DFT results

When RbSbTe2 [R3m] is calculated with PET-OMat-S (machine-learned potential), the bulk modulus is 24 GPa.

We ran PET-OMAD-S (machine-learned potential) on TaW [P4/nmm] and found that its bulk modulus is 227 GPa.

When Fe1 Mn4 Ru1 Ti6 [I4/mmm] is calculated with PBEsol, the bulk modulus is 192 GPa.

When Ir2 Nb3 Zr3 [Pmm2] is calculated with PBEsol, the bulk modulus is 192 GPa.

When Li2CdSnS3Se [Cm] is calculated with PBEsol, the bulk modulus is 39 GPa.

When Cu1 Hf2 Pd1 [Fm-3m] is calculated with HISS, the bulk modulus is 147 GPa.

When As2 In4 N1 P1 [P3m1] is calculated with GFN1-xTB (tight binding), the bulk modulus is 57 GPa.

We ran PBEsol on Ca1 Mg3 Sr2 [P4/mmm] and found that its bulk modulus is 22 GPa.

When Ag1 Au1 Pt2 [P2/m] is calculated with PBEsol, the bulk modulus is 214 GPa.

We ran PBEsol on ordered MoGe0.5Si1.5 [P4/mmm] and found that its bulk modulus is 209 GPa.

When O6 Pb1 Ra1 W1 [P312] is calculated with PBEsol, the bulk modulus is 75 GPa.

When ZrTiN2 [P-6m2] is calculated with PET-OMAD-S (machine-learned potential), the bulk modulus is 233 GPa.